{"formula": "C3 Ta1 Zr2(10-10) surface", "sg": "P-3m1, No. 164", "case": "8.4 Å slab", "xc": "r2SCAN meta-GGA", "mean nearest-neighbour distance [angstrom]": 2.165, "height difference between the highest and lowest nuclei in the film [angstrom]": 7.204, "minimum nearest-neighbour distance [angstrom]": 2.060}
{"formula": "Fe1 Mo2 Ni2", "sg": "C2/m, No. 12", "xc": "PET-OMat-S (machine-learned potential)", "remark": "not the ground state", "volume per atom [Å³ per atom]": 12.8}
{"formula": "C2 W1 Zr1(11-20) surface", "sg": "P-6m2, No. 187", "case": "6.2 Å slab", "xc": "r2SCAN meta-GGA", "work function Φ [eV]": 3.71}
{"formula": "Ba4 Ge3 O12 Si1", "sg": "P1, No. 1", "xc": "r2SCAN meta-GGA", "hole conductivity effective mass (directional harmonic mean) [m₀]": 3.901}
{"formula": "Si11 Sn1", "sg": "R3, No. 146", "case": "neutral H_i, silicon-rich, 24 atoms/cell", "xc": "r2SCAN meta-GGA", "E_f [eV]": 1.66}
{"formula": "15R-ZnS", "sg": "R3m", "case": "(11-20) surface, 3.8 Å film", "xc": "DFT (PBEsol)", "calculated bandgap energy [eV]": 2.98, "expt.": "bulk ZnS (zincblende, F-43m): band gap 3.66 eV (300 K)"}
{"formula": "N2 V1 Zr1(10-10) surface", "sg": "R-3m, No. 166", "case": "5.4 Å slab", "xc": "DFT-LDA", "electronic DOS in a window of about ±0.2 eV centered on the Fermi energy [states/eV per atom]": 0.485}
{"formula": "delafossite CuInO2", "sg": "R-3m", "case": "Sn substituting for In, 1 in 7", "xc": "r2SCAN+rVV10", "substitution energy [eV]": 1.01}
{"formula": "K3Zn2HgSb3", "sg": "R32", "xc": "PET-OMat-S (machine-learned potential)", "bulk modulus B_0 [GPa]": 23}
{"formula": "PdPtGe2", "sg": "Pmc21", "xc": "LDA (VWN)", "calculated bandgap energy [eV]": 0.00}
{"formula": "Ge1 Si5", "sg": "P3m1, No. 156", "xc": "PBE0@PBE", "calculated min. direct gap [eV]": 2.674}
{"formula": "O4 Ti1 Zr1(110) surface", "sg": "C2/m, No. 12", "case": "3.7 Å slab", "xc": "r2SCAN meta-GGA", "mean nearest-neighbour distance [angstrom]": 1.857, "height difference between the highest and lowest nuclei in the film [angstrom]": 3.156, "minimum nearest-neighbour distance [angstrom]": 1.775}
{"formula": "Tl2WCl6", "sg": "Fm-3m", "case": "(110) surface, 7.1 Å film", "xc": "DFT (PBEsol)", "electronic DOS in a window of about ±0.2 eV centered on the Fermi energy [states/eV per atom]": 1.253}
{"formula": "Ge1 Si1", "sg": "P3m1, No. 156", "case": "neutral H_i, germanium-rich, 32 atoms/cell", "xc": "DFT-LDA", "remark": "doubtful: it includes the strain energy of another functional's geometry", "E_f [eV]": 1.22}
{"formula": "double perovskite Ba2CaMoO6(110) surface", "case": "5.9 Å slab", "xc": "DFT (PBEsol)", "specific surface energy [J m⁻²]": 0.86}
{"formula": "Si5GeN8", "sg": "Pm", "xc": "r2SCAN meta-GGA", "lattice parameter a [angstrom]": 7.660, "b-axis lattice constant [angstrom]": 2.933, "length of lattice vector c [angstrom]": 7.685}